1. rhombohedral Mg2Cd3SSe4(11-20) in R3m, rhombohedral, 8.4 Å film: LAK computed lowest direct bandgap 2.489 eV